First-principles data

trigonal Hg2ZnSTe2(11-20) (P3m1, no. 156), 6.5 Å thick
functional: HSEsol
calculated minimum direct band gap: 1.699 eV

Y2LuScO6 (P21/c), (010) surface, 8.2 Å film
functional: HISS
calculated minimum direct band gap: 5.517 eV

orthorhombic BiInSe3(010) (Pnma, no. 62), 8.2 Å thick
functional: DFT-PBEsol
calculated minimum direct band gap: 1.382 eV

CaMg2PBi (P3m1), (11-20) surface, 4.5 Å film
functional: DFT-HSE06
calculated minimum direct band gap: 1.804 eV

orthorhombic BaScAuTe3(110) (Cmcm, no. 63), 8.3 Å thick
functional: DFT-HSE06
calculated minimum direct band gap: 1.871 eV

BSe (Fmm2)
functional: rVV10
calculated minimum direct band gap: 2.937 eV

monoclinic CuAlSeTe (Cc, no. 9)
functional: BLYP
calculated minimum direct band gap: 1.045 eV

Zn3S2Te (P3m1)
functional: DFT-HSE06
calculated minimum direct band gap: 1.200 eV

rhombohedral CsAcSSe(11-20) (R3m, no. 160), 8.9 Å thick
functional: DFT-HSE06
calculated minimum direct band gap: 3.148 eV

GaAl2P3 (P31m), (10-10) surface, 11.6 Å film
functional: HSEsol
calculated minimum direct band gap: 2.438 eV

rhombohedral Sn2PtS6 (R-3, no. 148), two-dimensional crystal, 2 monolayers
functional: sX-LDA
calculated minimum direct band gap: 2.375 eV

ordered Hg0.5Zn0.5S, (11-20) slab, slab thickness of about 8 Å, surface indexed in the ordered cell
functional: HSEsol
calculated minimum direct band gap: 2.344 eV

monoclinic Pb3S2Se (C2/c, no. 15)
functional: optB86b-vdW
calculated minimum direct band gap: 0.406 eV

monoclinic KNO2 (potassium nitrite) (P2_1/c, no. 14), (001)-oriented surface, 10.1 Å thick
functional: DFT-HSE06
calculated minimum direct band gap: 4.601 eV

monoclinic ordered Sr0.2Ca0.8O(010) (C2/m, no. 12), 3.4 Å thick
functional: r²SCAN+D3(BJ)-ATM
calculated minimum direct band gap: 2.680 eV

NbMoS3Se (Cm), sheet, 1 layer
functional: r²SCAN+D3(BJ)
remark: doubtful: the gap is so narrow that the bands may be crossed or inverted
calculated minimum direct band gap: 0.255 eV